Q: What does HISS give for an O vacancy with added 2 H near the interface of SiO2 on the polar faces of 4H-SiC (0.7 Å into the amorphous SiO2 from interface 2, the C face, (000-1), of 4H-SiC against SiO2) (remark: one site in one model; the passivant doesn't stay bonded at the defect; its depth differs with its charge; not checked against measurements)?
A: The binding energy of 2 H relative to free atoms (positive = bound), in charge state +1 before and after is 4.14 eV.